LDA run on CuP2VSe6 (#5) finished: spin polarization ratio near the Fermi energy = 96.27 %, maximum local spin moment = 1.795 μB
LDA (VWN) run on CoAg2Al (#156), at 5 GPa (remark: doubtful) finished: spin polarization ratio near the Fermi energy = -27.13 %, maximum local spin moment = 0.843 μB